{"compound": "Nb at the Σ3 (110) twist grain boundary in bcc Mo", "system": "substituting on the most compressed Mo site, one solute atom per 0.84 nm²", "method": "r2SCAN meta-GGA", "remark": "this method missed its lab check", "energy of the segregated solute minus that of the solute on a substitutional site in bulk Mo [eV]": 0.08}